Calculations on an In atom (with a share of the trapped electrons; neighbours O at 2.18, 2.19, 2.30, 2.30 and 2.32 Å; nearest metal Ga at 3.15 Å; 3.68 Å from the defect) at interstitial H (charge -1; as a hydroxyl; nearest metals Ga at 2.4 Å, In at 2.5 Å, In at 2.8 Å, In at 3.2 Å and Zn at 3.3 Å) in amorphous InGaZnO₄ quenched at 3 K/ps with LAK on r²SCAN geometries (remark: such values missed their lab check, which had only other elements; a learned potential made the glass; it may ionize in a larger cell; metals trap two of the electrons, and in HSE06 such forms are almost never as stable as charge +1; includes a lasting rearrangement of the glass) yield a quadrupole coupling C_Q of ¹¹⁵In of 103 MHz and a field-gradient asymmetry η of 0.25.